amorphous InGaZnO4 of low density (4.75 g/cm³), O atom (bonded to 1 In and 3 Zn; 3.09 Å from the defect) at interstitial H (charge -1; as H on metal; nearest metals In at 1.9 Å, In at 1.9 Å, Ga at 3.2 Å, Ga at 3.2 Å and Zn at 3.3 Å) | HSE06 on r2SCAN geometries (remark: such values missed their lab check; a learned potential made the glass; usually not the lowest form at this charge; includes a lasting rearrangement of the glass) | C_Q(¹⁷O) 2.96 MHz